Calculated properties

With GGA-PBEsol, we obtain for Al3B2As5 (space group Imm2, #44) a hole mass (harmonic mean over directions) of 0.247 m_e, a shear modulus (Hill average) of 56.09 GPa, a Young's modulus (Hill average) of 138.8 GPa, a Poisson's ratio (Hill average) of 0.237 and a Vickers hardness (empirical estimate) of 8.469 GPa.
Calculations on PbTiScNaO6 (space group R3, #146) with r²SCAN+rVV10 (remark: doubtful) yield a hole mass (harmonic mean over directions) of 1.755 m_e.
With GGA-PBEsol, we obtain for Cs2ZnO2 (space group Ibam) (remark: doubtful) a hole mass (harmonic mean over directions) of 2.620 m_e.
With HLE16, we obtain for InKO2 (space group P63/mmc, #194) (remark: doubtful) a hole mass (harmonic mean over directions) of 2.583 m_e.